DFT results

* LiTaO2 (P63/mmc, #194), (11-20) surface plane, 5.8-Å-thick slab: DFT-LDA (remark: doubtful: it includes the strain energy of another functional's geometry) γ_surf 2.75 J/m²
* epsilon-Cu3Sn (Pmmn, #59), (001) surface plane, 9.6-Å-thick slab: HSE (remark: doubtful: it includes the strain energy of another functional's geometry) γ_surf 0.88 J/m²
* Sc2AuAl3 (P63/mmc, #194), (10-10) surface plane, 9.3-Å-thick slab: BEEF-vdW (remark: doubtful: it includes the strain energy of another functional's geometry) γ_surf 1.38 J/m²
* Rh4CoNi5 (C2/m), (100) surface, 12.8 Å film: GGA-PBEsol γ_surf 2.67 J/m²
* Ti2Nb2C3 (C2/m), (001) surface, 10.5 Å film: GGA-PBEsol γ_surf 2.71 J/m²
* TiMnRhCo (F-43m, #216), (110) surface plane, 8.4-Å-thick slab: r²SCAN (remark: doubtful: it includes the strain energy of another functional's geometry) γ_surf 2.27 J/m²
* Sr2CaBN3 (P4/mmm), (110) surface, 10.4 Å film: r²SCAN γ_surf 0.55 J/m²
* K2MnHgCl6 (P-1, #2), (110) surface plane, 10.8-Å-thick slab: r²SCAN+rVV10 (remark: not the ground state; doubtful: it includes the strain energy of another functional's geometry) γ_surf 0.24 J/m²